Computed values

| Compound | System | Theory | Remark | Result |
|---|---|---|---|---|
| amorphous SiO2 with 4.1 OH per nm² | surface O atom (bonded to 2 Si, and to Al of the adsorbate; 2.8 Å below the adsorbate-free surface's top heavy atom) beside the adsorbed product of the step O-H* + (O)2AlCl* → (O)3Al* + HCl (earlier: AlCl3 monomer binds at O-H and loses Cl as HCl, then the grafted group loses Cl as HCl to another O-H), coverage 0.69 per nm² | r2SCAN ΔSCF on r2SCAN+rVV10 geometries | its lab check passed, but had no case like this; one small patch, and a learned potential made the glass; the surface is metastable, as it has a lower form; the product may have lower forms | core-level O 1s binding energy (from the vacuum level of the adsorbate-free surface, calibrated to one measured line) 538.82 eV; core-level O 1s binding-energy shift (relative to the substrate's own line) 0.61 eV; initial-state part of the O 1s shift (relative to the substrate's own line) 0.79 eV; final-state (screening) part of the O 1s shift (relative to the substrate's own line) -0.18 eV |
| bare C54-TiSi2(001) | O atom (bonded to Mo, and to Ti of the surface) of intact adsorbed MoO2Cl2, coverage 0.64 per nm² | r2SCAN ΔSCF on r2SCAN+rVV10 geometries | its lab check passed, but had no case like this; the thin slab distorts; the surface is metastable, as it has a lower form; partly dissociated, with a bond stretched by over 18%; at best metastable, as a reacted form is lower | core-level O 1s binding energy (from the Fermi level, calibrated to one measured line) 529.80 eV |
| hydroxylated w-ZnO(0001) with a bridging OH coverage of 5.6 nm⁻² | O atom (in CH3O3S; bonded to S, and to Zn of the surface; accepting an H bond from O; one of 3 alike) of the adsorbed product of the step OH* + MeSO3H → O3SMe* + H2O, coverage 0.92 per nm² | HSE06 ΔSCF on r2SCAN+rVV10 geometries | its lab check passed, but had no case like this; the slab has an unscreened polarization field; the slab's own field lowers the top's lines by roughly 0.2 eV against the substrate's; the product may have lower forms | core-level O 1s binding energy (from the vacuum level of the adsorbate-free surface, calibrated to one measured line) 536.13 eV; core-level O 1s binding-energy shift (relative to the substrate's own line) 3.02 eV |
| p(2×2)-O/Ir(111) (0.25 ML, fcc hollow) | surface O atom (bonded to Ir, and to W of the adsorbate; 0.8 Å above the adsorbate-free surface's top heavy atom) beside intact adsorbed WF6, coverage 0.98 per nm² | RPBE ΔSCF on r2SCAN+rVV10 geometries | its lab check passed, but had no case like this; partly dissociated, with a bond stretched by over 18%; a bond of the surface opens | core-level O 1s binding energy (from the Fermi level, calibrated to one measured line) 530.21 eV |